Simulation summary

TiTa4Re5 (space group P4/mmm) by DFT-r2SCAN -> density 17.71 g/cc, avg. NN distance r_NN 2.739 Å, unit cell dimension a 3.175 Å, unit-cell parameter c 15.84 Å, mean distance d_avg of the 8 nearest atoms from the Re site 2.748 Å
Sc3BN4 (space group Imm2) by SCAN -> theoretical band gap E_g 2.09 eV
Sn2Ge3Te5 (space group R-3m) by DFT-r2SCAN -> formation energy per atom -0.10 eV/atom
RuAg2Cu3 (space group P3m1), -1.2% biaxial strain in the (0001) plane by DFT-PBEsol (remark: doubtful) -> magnetic moment per atom 0.06 Bohr magnetons per atom
NaCrHfTe4 (sodium chromium hafnium telluride) (space group Cm), spins alternating (001) planes by HISS -> magnetic moment per atom 0.00 Bohr magnetons per atom
Fe-Co-Al compound Fe4CoAl2 (space group R-3m), at 4 GPa by DFT-PBEsol -> unit cell dimension a 3.934 Å, unit-cell parameter c 17.18 Å, density 7.273 g/cc, avg. NN distance r_NN 2.376 Å, shortest Al nearest-neighbour distance 2.418 Å, maximum first-shell bond length around aluminum 2.811 Å
Mg4Pd2GaAl (space group P-6) by PET-MAD-S 1.6 (machine-learned potential) -> formation energy per atom -0.50 eV/atom
In4Al2P3Sb2As (space group R3), -2.25% biaxial strain in the (10-10) plane by PBEsol0 -> theoretical band gap E_g 1.09 eV
V-Mo-Fe compound V6MoFe (space group Cmmm) by MACE-MPA-0 (machine-learned potential) (remark: without LO-TO splitting) -> ω_max(Γ) 289 cm⁻¹
Co-Ag-Cu-Al compound Co2AgCu3Al2 (space group R3m) by DFT-r2SCAN -> atomic volume 12.7 Å3/atom
Zr6GeP2 (space group P-62m) by SevenNet-0 (machine-learned potential) -> formation energy per atom -0.92 eV/atom
CuPN2 (space group I-42d), -2.4% uniaxial strain along [001] by DFT-r2SCAN (remark: doubtful) -> harmonic mean of the directional hole effective masses 2.155 m_e
Hf-Pt-Pd compound Hf4PtPd (space group P4/mmm), +0.75% biaxial strain in the (001) plane by DFT-PBEsol -> atomic volume 18.8 Å3/atom
Fe (space group Fm-3m), spins tetrahedral by AM05 -> density of states within about 0.4 eV of the Fermi energy 1.438 states/eV per atom, max. atomic spin moment m_s 1.122 Bohr magnetons; vs experiment: Fe (fcc, Fm-3m): ordered moment = 0.7 μB (for Fe, metastable fcc phase)
CsHgCoH6 (cesium mercury cobalt hydride) (space group P312), at 3 GPa by DFT-PBEsol -> average electron effective mass 0.90 m_e
CdZnGe2As4 (space group I-4), +0.8% uniaxial strain along [001] by optPBE-vdW -> strain-induced change in total energy 0.247 meV per atom, uniaxial stress (tension positive) 0.398 GPa